Calculated properties

Task: estimate the DD-r²SCAN result for rhenium incorporated on the aluminum sublattice in 2H-aluminium nitride (net spin 2 μB at charge +2 and 1 μB at charge +1).
Answer: generalised configuration coordinate offset ΔQ between the +2 and +1 charge states 2.31 amu^½ Å and maximum atomic displacement between charge states +2 and +1 0.15 angstrom

Q: What does HISS give for iron incorporated on the gallium sublattice in CuAu-type InGaAs2 (net spin 5 μB at charge 0 and 4 μB at charge -1)?
A: The generalised configuration coordinate offset ΔQ between the 0 and -1 charge states is 1.42 amu^½ Å and the maximum atomic displacement between charge states 0 and -1 is 0.04 angstrom.

Task: estimate the DD-r²SCAN result for a defect pair of the copper interstitial and a substitutional tin atom in elemental silicon-I (net spin 0 μB at charge +1 and 1 μB at charge 0).
Answer: generalised configuration coordinate offset ΔQ between the +1 and 0 charge states 0.28 amu^½ Å and maximum atomic displacement between charge states +1 and 0 0.01 angstrom

Task: estimate the HSE06 result for F on O's site next to Li on Zn's site in InGaZnO4 [P2/m] (with its cations ordered, on the O site with 3 In + 1 Zn neighbours at a mean 2.12 Å, net spin 2 μB at charge +2 and 1 μB at charge +1) (remark: one charge would lose its carrier to a band).
Answer: generalised configuration coordinate offset ΔQ between the +2 and +1 charge states 2.72 amu^½ Å and maximum atomic displacement between charge states +2 and +1 0.14 angstrom

Q: What does HSE06 give for N on C's site next to a vacancy of Si in 4H-SiC [P63mc] (on the hexagonal site of C and the quasi-cubic site of Si, net spin 1 μB at charge 0 and 2 μB at charge -1) (remark: may be a broken-symmetry spin state)?
A: The generalised configuration coordinate offset ΔQ between the 0 and -1 charge states is 0.69 amu^½ Å and the maximum atomic displacement between charge states 0 and -1 is 0.07 angstrom.

Task: estimate the HISS result for copper incorporated on the lanthanum sublattice in A-type lanthanum sesquioxide (net spin 1 μB at charge +1 and 0 μB at charge 0) (remark: it has rearranged away from the named sites; the same atoms are lower as another defect).
Answer: generalised configuration coordinate offset ΔQ between the +1 and 0 charge states 3.73 amu^½ Å and maximum atomic displacement between charge states +1 and 0 0.21 angstrom

Q: What does HSE06 give for a defect pair of the hydrogen interstitial and tungsten incorporated on the hafnium sublattice in monoclinic hafnium(IV) oxide [P21/c] (net spin 1 μB at charge -2 and 0 μB at charge -3)?
A: The generalised configuration coordinate offset ΔQ between the -2 and -3 charge states is 2.45 amu^½ Å and the maximum atomic displacement between charge states -2 and -3 is 0.22 angstrom.

Task: estimate the HISS result for the nitrogen interstitial in hafnium zirconate [Pc] (net spin 1 μB at charge +2 and 0 μB at charge +1, in a metastable form at charge +1).
Answer: generalised configuration coordinate offset ΔQ between the +2 and +1 charge states 2.74 amu^½ Å and maximum atomic displacement between charge states +2 and +1 0.26 angstrom

Q: What does HSE06 give for gold incorporated on the titanium sublattice in rutile titanium(IV) oxide [P42/mnm] (net spin 1 μB at charge 0 and 0 μB at charge -1, in a metastable form at charge 0 and -1) (remark: one charge is never the lowest (negative U); depends on the cell's size; a lower state was found)?
A: The generalised configuration coordinate offset ΔQ between the 0 and -1 charge states is 1.63 amu^½ Å and the maximum atomic displacement between charge states 0 and -1 is 0.14 angstrom.

Task: estimate the HSE06 result for interstitial H near the a-HfO2/a-In2O3 interface (4.9 Å into the amorphous In2O3 from interface 1, bonded to 1 O at charge +1, bonded to 1 In at charge -1) (remark: one site in one model; one charge is only metastable; this method missed its lab check; includes rebonding).
Answer: mass-weighted structural difference between the equilibrium geometries in charge states +1 and -1 14.4 amu^½ Å

Q: What does DD-r²SCAN give for an oxygen vacancy defect in alpha-beryllium monoxide (net spin 0 μB at charge +2 and 1 μB at charge +1)?
A: The generalised configuration coordinate offset ΔQ between the +2 and +1 charge states is 1.80 amu^½ Å and the maximum atomic displacement between charge states +2 and +1 is 0.37 angstrom.

Task: estimate the HISS result for Ge on Al's site next to a vacancy of O in alpha-Al2O3 [R-3c] (net spin 0 μB at charge +3 and 1 μB at charge +2, in a metastable form at charge +3) (remark: one charge is never the lowest (negative U); the pair isn't bound at some charges).
Answer: generalised configuration coordinate offset ΔQ between the +3 and +2 charge states 2.85 amu^½ Å and maximum atomic displacement between charge states +3 and +2 0.28 angstrom